First-principles data

YPdNiIn (110) (space group F-43m, no. 216), t_film = 7.0 Å / GGA-PBEsol / density of states N(E) averaged over approximately EF ± 0.2 eV: 0.675 states/eV per atom
SrCa3Zn (space group Cm, no. 8) / AM05 / density of states N(E) averaged over approximately EF ± 0.2 eV: 1.107 states/eV per atom
YB6 (space group Pm-3m), (110) surface, 8.6 Å film / r²SCAN / density of states N(E) averaged over approximately EF ± 0.2 eV: 0.267 states/eV per atom
Mg4In3 (space group Immm), (001) surface, 11.1 Å film / r²SCAN (remark: doubtful) / density of states N(E) averaged over approximately EF ± 0.2 eV: 0.459 states/eV per atom
Ag2CuAl2 (10-11) (space group R-3m, no. 166), t_film = 9.9 Å / r²SCAN / density of states N(E) averaged over approximately EF ± 0.2 eV: 0.307 states/eV per atom
Ta2Mo (110) (space group I4/mmm, no. 139), t_film = 11.3 Å / rMS-RPBEl / density of states N(E) averaged over approximately EF ± 0.2 eV: 0.873 states/eV per atom
Ir2MnTe6, (010) slab, ~8 Å thick, indexed on the ordered crystal's axes, outermost Ir replaced by Ru / r²SCAN / density of states N(E) averaged over approximately EF ± 0.2 eV: 0.493 states/eV per atom / spin polarization ratio near the Fermi energy: 7.82 % / highest spin magnetic moment among all atomic sites: 3.632 μB
YbAl3, (311) film, about 8 Å thick, with Ga for the outermost Al / MS-PBEl / density of states N(E) averaged over approximately EF ± 0.2 eV: 0.454 states/eV per atom